compound & space group & method & mean bond length between the Ga site and its 6 nearest neighbours [Å] \\
\hline
Sc3Ga2AlN6 & Cm, no. 8 & DFT-PBEsol & 2.157 \\